Computed values

Compound, Space group, Method, Largest spin moment on one atom [μB], measured
CrCsF6Rb2, #225, r2SCAN meta-GGA, 2.547, -
CrLiS2, #12, DFT (PBEsol), 2.581, "CrLiS2 (phase not stated): ordered moment 2.26 μB (for Cr, 4.2 K)"